{"compound": "cubic BAs", "space_group": "F-43m, #216", "system": "P interstitial defect, q = +1, without phonon-carrier scattering", "method": "r²SCAN + T-matrix and Boltzmann transport", "remark": "this method missed its lab check on dopants that give free carriers", "critical defect concentration for a 10% drop in κ_L at 300 K [per cm³]": 3.6e+17, "critical defect concentration for a 50% drop in κ_L at 300 K [per cm³]": 3.7e+18}
{"compound": "diamond (C)", "system": "F interstitial defect, q = -1, without phonon-carrier scattering", "method": "HSE06 (partly with r²SCAN force constants) + T-matrix and Boltzmann transport", "remark": "the same calculation in r2SCAN missed its lab check on dopants that give free carriers; may not be converged in the phonon mesh; from a small supercell, whose images affect the defect strongly; rough, as an atom is too loosely held to be harmonic", "critical defect concentration for a 10% drop in κ_L at 300 K [per cm³]": 3.3e+18, "critical defect concentration for a 50% drop in κ_L at 300 K [per cm³]": 5.2e+19}
{"compound": "rutile SnO2", "system": "Li interstitial defect, charge state +1, free-carrier scattering neglected, directionally averaged", "method": "HSE06 (partly with r²SCAN force constants) + T-matrix and Boltzmann transport", "remark": "the same calculation in r2SCAN missed its lab check on dopants that give free carriers; the defect's scattering is probably a little low", "critical defect concentration for a 10% drop in κ_L at 300 K [per cm³]": 6e+19}
{"compound": "zinc-blende InAs", "system": "vanadium at the In position, neutral defect with 2 unpaired electrons", "method": "r²SCAN + T-matrix and Boltzmann transport", "remark": "this method missed its lab check; leaves out scattering by the defect's spin or reorientation; the host's gap nearly or wholly closes in this functional", "critical defect concentration for a 10% drop in κ_L at 300 K [per cm³]": 2.8e+19, "critical defect concentration for a 50% drop in κ_L at 300 K [per cm³]": 4.3e+20}
{"compound": "zinc-blende GaSb", "space_group": "F-43m", "system": "vacancy on Sb's site, charge +3, no free-carrier scattering", "method": "PBEsol (partly with r²SCAN force constants) + T-matrix and Boltzmann transport", "remark": "the same calculation in r2SCAN missed its lab check on dopants that give free carriers; the defect's scattering is probably a little low; the host's gap nearly or wholly closes in this functional; a lower structure may have been missed; this charge state may not be the stable one", "critical defect concentration for a 10% drop in κ_L at 300 K [per cm³]": 1.3e+18, "critical defect concentration for a 50% drop in κ_L at 300 K [per cm³]": 2.2e+19}
{"compound": "bixbyite In2O3", "space_group": "Ia-3, #206", "system": "Gd at the In position, In(C2) site, q = 0", "method": "PBEsol (partly with r²SCAN force constants) + T-matrix and Boltzmann transport", "remark": "the same calculation in r2SCAN missed its lab check", "critical defect concentration for a 10% drop in κ_L at 300 K [per cm³]": 2.1e+20}
{"compound": "ZnTe", "space_group": "F-43m, #216", "system": "H at the Te position, relaxed off-site H, interstitial–vacancy-like configuration, defect charge +1, excluding scattering by free electrons and holes", "method": "HSE06 (partly with r²SCAN force constants) + T-matrix and Boltzmann transport", "remark": "the same calculation in r2SCAN missed its lab check on dopants that give free carriers; the defect's scattering is probably a little low", "critical defect concentration for a 10% drop in κ_L at 300 K [per cm³]": 4.2e+18, "critical defect concentration for a 50% drop in κ_L at 300 K [per cm³]": 5.5e+19}
{"compound": "alpha-Al2O3", "system": "Fe at the Al position, charge state +1, 2 unpaired electrons, free-carrier scattering neglected, directionally averaged", "method": "HSE06 (partly with r²SCAN force constants) + T-matrix and Boltzmann transport", "remark": "the same calculation in r2SCAN missed its lab check on dopants that give free carriers; the defect's scattering is probably a little low; leaves out scattering by the defect's spin or reorientation; the change in the bonds probably reaches beyond the atoms calculated", "critical defect concentration for a 10% drop in κ_L at 300 K [per cm³]": 8.2e+19}
{"compound": "zinc-blende AlP", "system": "Ni interstitial defect, uncharged", "method": "HSE06 (partly with r²SCAN force constants) + T-matrix and Boltzmann transport", "remark": "the same calculation in r2SCAN missed its lab check; rough, as an atom is too loosely held to be harmonic", "critical defect concentration for a 10% drop in κ_L at 300 K [per cm³]": 1.1e+19, "critical defect concentration for a 50% drop in κ_L at 300 K [per cm³]": 1.8e+20}
{"compound": "monoclinic Ga2O3", "system": "S at the O position, O site of threefold coordination with two octahedrally coordinated Ga neighbors, +2 charge state, S displaced off the site, without free-carrier scattering, orientation-averaged", "method": "HSE06 (partly with r²SCAN force constants) + T-matrix and Boltzmann transport", "remark": "the same calculation in r2SCAN missed its lab check on dopants that give free carriers; the defect's scattering is probably a little low", "critical defect concentration for a 10% drop in κ_L at 300 K [per cm³]": 4.2e+19, "critical defect concentration for a 50% drop in κ_L at 300 K [per cm³]": 7.1e+20}
{"compound": "zinc-blende AlAs", "space_group": "F-43m", "system": "interstitial P, charge -1, no free-carrier scattering", "method": "PBEsol (partly with r²SCAN force constants) + T-matrix and Boltzmann transport", "remark": "the same calculation in r2SCAN missed its lab check on dopants that give free carriers; the defect's scattering is probably a little low; from a small supercell, whose images affect the defect strongly", "critical defect concentration for a 10% drop in κ_L at 300 K [per cm³]": 3.1e+18, "critical defect concentration for a 50% drop in κ_L at 300 K [per cm³]": 4.2e+19}
{"compound": "4H-SiC", "system": "Ag at the Si position, 4H structure, defect on Si_h with net charge -1 and 2 unpaired electrons, carrier scattering not included, mean over crystal directions", "method": "PBEsol (partly with r²SCAN force constants) + T-matrix and Boltzmann transport", "remark": "the same calculation in r2SCAN missed its lab check on dopants that give free carriers; the defect's scattering is probably a little low; leaves out scattering by the defect's spin or reorientation; may not be converged in the phonon mesh; rough, as its electronic state depends on the k-points; the force constants are rough; sensitive to a small gap between the defect's levels", "critical defect concentration for a 10% drop in κ_L at 300 K [per cm³]": 9.1e+17, "critical defect concentration for a 50% drop in κ_L at 300 K [per cm³]": 2e+19}
{"compound": "zinc-blende BP", "system": "Mo at the B position, uncharged, spin magnetic moment 1 μ_B", "method": "HSE06 (partly with r²SCAN force constants) + T-matrix and Boltzmann transport", "remark": "the same calculation in r2SCAN missed its lab check; leaves out scattering by the defect's spin or reorientation; rough, as its electronic state depends on the k-points; the force constants are rough", "critical defect concentration for a 10% drop in κ_L at 300 K [per cm³]": 1.1e+18, "critical defect concentration for a 50% drop in κ_L at 300 K [per cm³]": 2.2e+19}
{"compound": "β-Si3N4", "space_group": "P6_3/m, #176", "system": "P interstitial defect, spin-1/2 defect with q = +2, phonon-electron scattering omitted, mean over crystal directions", "method": "HSE06 (partly with r²SCAN force constants) + T-matrix and Boltzmann transport", "remark": "the same calculation in r2SCAN missed its lab check on dopants that give free carriers; the defect's scattering is probably a little low; leaves out scattering by the defect's spin or reorientation; this method makes the pure crystal's conductivity far too high; a defect's relative effect may be much too large", "critical defect concentration for a 10% drop in κ_L at 300 K [per cm³]": 7e+18, "critical defect concentration for a 50% drop in κ_L at 300 K [per cm³]": 1e+20}
{"compound": "wurtzite BeO", "space_group": "P6_3mc, #186", "system": "Ga at the Be position, charge state -1, free-carrier scattering neglected, directionally averaged", "method": "r²SCAN + T-matrix and Boltzmann transport", "remark": "this method missed its lab check on dopants that give free carriers; the defect's scattering is probably a little low", "critical defect concentration for a 10% drop in κ_L at 300 K [per cm³]": 3.4e+18, "critical defect concentration for a 50% drop in κ_L at 300 K [per cm³]": 3.9e+19}
{"compound": "diamond-cubic Ge", "system": "Co interstitial defect, q = +1, 2 unpaired spins, without phonon-carrier scattering", "method": "PBEsol (partly with r²SCAN force constants) + T-matrix and Boltzmann transport", "remark": "the same calculation in r2SCAN missed its lab check on dopants that give free carriers; leaves out scattering by the defect's spin or reorientation; the host's gap nearly or wholly closes in this functional; sensitive to a small gap between the defect's levels", "critical defect concentration for a 10% drop in κ_L at 300 K [per cm³]": 1.3e+19, "critical defect concentration for a 50% drop in κ_L at 300 K [per cm³]": 3.3e+20}